* Rb4PaO5 (space group I4): r2SCAN EFG V_zz (Rb) 7.13 ×10²¹ V/m², Rb quadrupolar asymmetry parameter η_Q 0.63, Rb NQCC (absolute value) 23.0 MHz, frequency of the uppermost Rb NQR line 12.3 MHz
* Sn2PTe (space group #166): r²SCAN+rVV10 5s-projected electron count per Sn site in the occupied bands 1.7, Sn 5s-band center vs. E_F (occupied states) -6.45 eV, 5p-projected electron count per Sn site in the occupied bands 2.0, 3p-projected electron count per P site in the occupied bands 3.7, P 3p-band center vs. E_F (occupied states) -3.43 eV, 5s-projected electron count per Te site in the occupied bands 1.8